trigonal GaBN2 in No. 156 was studied in PET-OMAD-S (machine-learned potential), where its K0 equals 241 GPa.